Calculated properties

## non-crystalline In–Ga–Zn oxide with [In]:[Ga]:[Zn] = 3:2:1, In atom (bonded to 6 O; 3.26 Å from the defect) at an O vacancy with two H 2.1 and 4.1 Å away (charge +2; as one H on metal and a hydroxyl; the missing O was bonded to 1 In and 2 Ga; the metals nearest to the vacant site are Ga at 2.4 Å, In at 2.5 Å, Ga at 2.6 Å, In at 3.2 Å and In at 3.3 Å)
r2SCAN meta-GGA results
remark: not checked against measurements; a learned potential made the glass; without the cell's charged background, about 0.2 eV higher per unit of positive charge; with the core hole its sign may differ
initial-state In 1s core-level binding energy shift relative to the In average in the defect-free film: -0.07 eV
initial-state ΔBE(In 1s) vs. the same atom without the defect: 0.04 eV

## borophosphosilicate glass with three B and two P to 14 Si (modelled as Si28B6P4O75), reaction Si-O + CH3OH → Si-OCH3 + H-O of one molecule with one Si-O bond, lowest found in a search over such bonds
rev-vdW-DF2 on r2SCAN+rVV10 geometries results
remark: barely checked against measurements; the glass is a bond-switching model; probably about 0.2 eV too low, to judge by coupled cluster on molecules; includes a lasting rearrangement of the glass; a higher saddle may lie on the way
reaction barrier measured from the free molecule and the empty glass: 0.06 eV

## HfZrO4 (Pc), Ga on Hf's site next to Sc on Hf's site, polar orthorhombic phase, Hf and Zr in alternate (001) planes, charge -1, spin 1/2, about C1 symmetry, nucleus: O with 1 Hf at 2.03 Å, 1 Ga at 2.06 Å and 1 Zr at 2.15 Å, 2.52 Å from the atom with the most spin
PBEsol on HSE06 geometries results
remark: this charge is never the stable one
isotropic ¹⁷O hyperfine constant A_iso: -13.7 MHz
A_dip(¹⁷O) (A∥ = A_iso + 2A_dip): -24.6 MHz
e²qQ/h for ¹⁷O: -2.13 MHz
integrated spin magnetization in the atom's Voronoi volume: 0.157 electrons

## Zn and W co-doped wurtzite AlN (12.5% and 4.17% of cation sites, respectively), unstressed, one Al₄₀Zn₆W₂N₄₈ SQS, +P to −P along the lowest unconstrained path located, 48 f.u. switched
DFT-LDA results
remark: not checked against measurements
polarization switching barrier: 87.7 meV per formula unit

## gas-phase TS for protolytic formation of Hf(CH₃O)₂I₂ from Hf(CH₃O)I₃ and CH₃OH with release of HI, on the singlet potential energy surface
ωB97X-D3(BJ) results
H···I separation in the nascent bond: 1.70 Å
forming-bond H-I Mayer BO: 0.79

## reaction in water of the HF₂⁻ anion with the silicon nitride model compound SiF₃-N(SiH₃)₂ to break the Si–N bond, 4 additional explicit water molecules, 1 M etchant, associative mechanism
r2SCAN-D4/SMD//B3LYP-D4 results
remark: this method missed its lab check; ωB97M-V's Si-N barriers are far below those from measured etch rates
ΔG‡ at 25 °C (maximum rise in G from the reactants or any prior minimum): 27.7 kJ/mol
log10 of the Eyring rate constant per bond (s⁻¹) at 25 °C and 1 M etchant: 7.9

## amorphous-state HfOF₂, ligand transfer F* + SiHCl(CH3)2 → Cl* + SiHF(CH3)2, which hands Cl to a top Hf atom (originally bonded to 6 F), 1.39 nm² supercell
ωB97M-V//r2SCAN+rVV10 results
remark: r2SCAN+rVV10 missed its lab check on barriers; a higher saddle may lie on the way; a more strongly bound state lies off this path; one site of one small amorphous model; the barrier may be largely the molecule's release from another site
largest cumulative energy rise from any state to a later one on the reaction and desorption pathway: 1.04 eV

## gas-phase formation of NiH₂ and HCl from NiHCl and H₂ by protonolysis
PW6B95-D3(BJ)//ωB97X-D3(BJ) results
remark: the same calculation in ωB97M-V missed its lab check on transition metals' reaction enthalpies; a ground state's spin is unsure
enthalpy of reaction at 298 K: 140.7 kJ/mol

## gaseous B(CH2SiMe3)Cl2, name: dichloro(trimethylsilylmethyl)borane
binary-encounter-Bethe (BEB) theory on G0W0 levels//ωB97X-D3(BJ) results
remark: not checked against measurements
total electron-impact ionization cross section at 100 eV: 23.3 Å²
total electron-impact ionization cross section at 200 eV: 18.0 Å²
total electron-impact ionization cross section at 500 eV: 10.3 Å²
total electron-impact ionization cross section at 1000 eV: 6.17 Å²

## BAs (F-43m) with 3.12% of the B atoms replaced by Be (1.1×10²¹ cm⁻³), neutral dopants in a periodic supercell, undoped r2SCAN lattice parameters, without SOC
TASK on r2SCAN geometries results
remark: not checked against measurements
E_VBM − EF: 0.426 eV
energy difference between the conduction band edge and the Fermi level (Ec − EF): 1.949 eV

## ZrSi2 (Cmcm), interstitial S, most stable site, S takes a site of Si and pushes that atom out, S next to 3 Si and 4 Zr, host Si displaced off the lattice sites, S taken from H2S with release of H2
r2SCAN meta-GGA results
remark: not checked against measurements
solution energy E_sol excluding zero-point energy: 3.38 eV
E_sol (with ZPE): 3.28 eV

## HfO₂ on Si(110) with an interfacial SiO₂ layer, Hf atom (bonded to 5 O at 1.94 to 2.18 Å; 2.2 Å from the defect's centre; 0.4 Å into the amorphous SiO2 from the SiO2/HfO2 interface nearest the channel's upper face) at an O vacancy (charge 0; 1.0 Å into the amorphous SiO2 from the SiO2/HfO2 interface nearest the channel's upper face) in a stack
PBEsol ΔSCF on HSE06 geometries results
remark: atoms' shifts narrowly missed their lab check; one small model of the interface; a final state kept from drawing electrons into an empty level; the frozen core made Hf's shifts 21% too large in test molecules; includes this model's interface dipole
core-level shift (CLS) of Hf 4f from its mean binding energy inside the pristine (defect-free) amorphous HfO₂: 0.26 eV
Hf 4f binding energy shift due to initial-state effects, relative to the line averaged over the interior of the amorphous HfO₂ before the defect is introduced: 0.42 eV
ΔBE(Hf 4f), final-state component, w.r.t. avg. BE inside defect-free a-HfO₂: -0.16 eV